DFT results

| Formula | Symmetry | Case | Theory | Remark | Specific surface energy [J m⁻²] | expt. |
|---|---|---|---|---|---|---|
| (100)-oriented beta-Sn surface | - | 17.8 Å thick film | DFT (PBE) | - | 0.4 | Sn (I41/amd): mean surface energy = 0.685 J/m² (solid-vapour, at the melting point) |
| (100)-oriented TiHfN surface | Pmn2₁, #31 | 7.9 Å thick film | DFT (PBE) | - | 2.4 | - |
| theta-Al2O3 | C2/m | (100) surface, 5.7 Å film | DFT (PBEsol) | - | 0.7 | Al2O3 (phase not stated): mean surface energy = 0.905 J/m² (face) |
| LiMgAs | F-43m | (110) surface, 11.0 Å film | PET-OMat-S (machine-learned potential) | - | 0.6 | - |
| (110)-oriented Heusler InCo₂Fe surface | - | 6.2 Å thick film | DFT (PBE) | doubtful: it includes the strain energy of another functional's geometry | 1.9 | - |
| (101̄0)-oriented Mo₂W surface | P3̄m1, #164 | 3.8 Å thick film | r2SCAN meta-GGA | doubtful: it includes the strain energy of another functional's geometry | 3.2 | - |
| (110)-oriented B1 ZrN surface | - | 16.3 Å thick film | PET-OMat-S (machine-learned potential) | - | 2.3 | - |
| Au | Im-3m | (111) surface, 13.1 Å film | EAM (force field) | - | 1.0 | Au (Fm-3m): mean surface energy = 1.41 J/m² (near melting point) |
| (100)-oriented Co₄Ru₃ surface | C2/m, #12 | 8.2 Å thick film | DFT-LDA | - | 3.3 | - |
| KMnS2 | C2/c | (001) surface, 4.9 Å film | DFT (PBE) | - | 0.5 | - |
| Al6As5P | Cm | (010) surface, 18.1 Å film | PBE+D3 | doubtful: it includes the strain energy of another functional's geometry | 0.9 | - |
| (101̄0)-oriented wurtzite GaAs surface | - | 10.4 Å thick film | DFT (PBEsol) | - | 0.6 | GaAs (zinc-blende, F-43m): surface energy = 0.86 J/m² ((110) face) |
| (101̄0)-oriented ZrCs₂F₆ surface | P3̄m1, #164 | 16.1 Å thick film | DFT-LDA | - | 0.2 | - |
| MoSi2C3 | Imm2 | (010) surface, 4.8 Å film | DFT (PBEsol) | - | 1.8 | - |
| (111)-oriented antifluorite Rb₂S surface | Fm3̄m, #225 | 18.1 Å thick film | r²SCAN+D3(BJ) | doubtful: it includes the strain energy of another functional's geometry | 0.2 | - |
| L12 Fe3Pd | Pm-3m | (111) surface, 6.4 Å film | r²SCAN+rVV10 | doubtful: it includes the strain energy of another functional's geometry | 2.3 | - |
| (001)-oriented rutile RuO₂ surface | - | 7.7 Å thick film | DFT (PBEsol) | - | 2.0 | - |
| (112̄0)-oriented Zn₄MgTe₅ surface | R3m, #160 | 4.3 Å thick film | WC | doubtful: it includes the strain energy of another functional's geometry | 0.3 | - |
| (001)-oriented ε-FeSi-type NiSi surface | - | 9.0 Å thick film | DFT (PBE) | - | 0.8 | - |
| (101̄0)-oriented Nb₂CN surface | P3̄m1, #164 | 7.8 Å thick film | SevenNet-l3i5 (machine-learned potential) | - | 2.1 | - |
| (010)-oriented YCN surface | C2/m, #12 | 7.4 Å thick film | SevenNet-l3i5 (machine-learned potential) | - | 1.0 | - |
| NbMoAs2 | Imm2 | (100) surface, 8.3 Å film | DFT (PBE) | doubtful: it includes the strain energy of another functional's geometry | 1.9 | - |
| (0001)-oriented WSiGe surface | P3₂12, #153 | 6.7 Å thick film | r2SCAN meta-GGA | - | 1.7 | - |
| (101̄0)-oriented 2H-GaSb surface | - | 14.9 Å thick film | DFT (PBEsol) | - | 0.5 | - |